Calculated properties

bare Pt(111), surface Pt atom (bonded to 9 Pt, and to Hf of the adsorbate; 0.1 Å above the adsorbate-free surface's top heavy atom) beside intact adsorbed HfCl4, coverage 0.94 per nm²
functional: r2SCAN+rVV10
Pt-Pt bond length (min): 2.71 Å
longest Pt–Pt bond length: 2.93 Å
r(Pt_surf–Hf_ads): 2.52 Å